gaseous Sn(iPr)(NMe2), name: (dimethylamido)(isopropyl)tin / ωB97M-V//ωB97X-D3(BJ) / cation relaxation energy (E_relaxed − E_neutral geometry): -0.38 eV / anion relaxation energy (E_relaxed − E_neutral geometry): -0.18 eV